PET-OMat-S (machine-learned potential) predicts that Si (Ia-3) (+0.5% biaxial strain in the (110) plane) has an energy relative to the unstrained structure of 0.492 meV per atom and a mean in-plane stress (negative in compression) of 0.868 GPa.